Calculated properties

With perturbation theory (r²SCAN), we obtain for TlIn$_5$S$_7$ (space group P2$_1$/m) (temperature: 900, bands: hse06, carriers: holes, doping: 19) an AMSET input high-frequency relative permittivity of 8.0.
With perturbation theory (r²SCAN), we obtain for stannite-type Cu$_2$HgGeS$_4$ an AMSET input high-frequency relative permittivity of 10.5.
With perturbation theory (r²SCAN), we obtain for Sc4SeS5 (space group Cm) (temperature: 600, bands: hse06, carriers: electrons, doping: 19) an AMSET input high-frequency relative permittivity of 7.4.
With perturbation theory (r²SCAN), we obtain for rock-salt cadmium sulphide (space group Fm$\bar{3}$m) an AMSET input high-frequency relative permittivity of 7.8.
With perturbation theory (r²SCAN), we obtain for Lu3Au3Sb4 (space group I-43d) an AMSET input high-frequency relative permittivity of 23.7.
Calculations on chalcopyrite cadmium tin phosphide (space group I$\bar{4}$2d) with perturbation theory (r²SCAN) yield an AMSET input high-frequency relative permittivity of 10.7.
Calculations on AgCd$_2$AlSe$_4$ (space group I$\bar{4}$2m) with perturbation theory (r²SCAN) yield an AMSET input high-frequency relative permittivity of 6.3.
With perturbation theory (r²SCAN), we obtain for Ge$_2$TeSe (space group R3m) (temperature: 900, bands: hse06, carriers: electrons, doping: 19) an AMSET input high-frequency relative permittivity of 29.6.
With perturbation theory (r²SCAN), we obtain for Cd$_4$BeS$_5$ (space group I$\bar{4}$) an AMSET input high-frequency relative permittivity of 5.4.
Calculations on Y$_2$Se$_2$S (space group Immm) with perturbation theory (r²SCAN) yield an AMSET input high-frequency relative permittivity of 6.1.
With perturbation theory (r²SCAN), we obtain for Li$_2$SnSe$_3$ (space group Cc) an AMSET input high-frequency relative permittivity of 5.2.
Calculations on InSbS$_3$ (space group P2$_1$/m) with perturbation theory (r²SCAN) yield an AMSET input high-frequency relative permittivity of 10.4.
Calculations on AcAs (space group Fm$\bar{3}$m) with perturbation theory (r²SCAN) yield an AMSET input high-frequency relative permittivity of 13.4.
Calculations on Ag$_2$BeSnS$_4$ (space group I$\bar{4}$2m) with perturbation theory (r²SCAN) yield an AMSET input high-frequency relative permittivity of 6.7.
Calculations on Zn2GeSiAs4 (space group I-4) with perturbation theory (r²SCAN) yield an AMSET input high-frequency relative permittivity of 12.1.
With perturbation theory (r²SCAN), we obtain for CuAlTe2 (space group I-42d) an AMSET input high-frequency relative permittivity of 8.6.
Calculations on LiGaSe$_2$ (LGSe) (space group I$\bar{4}$2d) with perturbation theory (r²SCAN) yield an AMSET input high-frequency relative permittivity of 5.3.
Calculations on ZnGaON (space group Pmc2$_1$) with perturbation theory (r²SCAN) yield an AMSET input high-frequency relative permittivity of 5.1.
Calculations on CdZn$_4$Se$_5$ (space group I$\bar{4}$) (temperature: 900, bands: hse06, carriers: electrons, doping: 19) with perturbation theory (r²SCAN) yield an AMSET input high-frequency relative permittivity of 6.5.
With perturbation theory (r²SCAN), we obtain for Sb$_2$TeSe$_2$ (space group C2/m) an AMSET input high-frequency relative permittivity of 19.1.
Calculations on RbAs (space group P2$_1$2$_1$2$_1$) with perturbation theory (r²SCAN) yield an AMSET input high-frequency relative permittivity of 6.4.
Calculations on Ge2TeS2 (space group Cc) with perturbation theory (r²SCAN) yield an AMSET input high-frequency relative permittivity of 6.4.
Calculations on Y2ScN3 (space group P-3m1) with perturbation theory (r²SCAN) yield an AMSET input high-frequency relative permittivity of 9.9.
With perturbation theory (r²SCAN), we obtain for KAuSe$_2$ (space group P4/mbm) an AMSET input high-frequency relative permittivity of 7.4.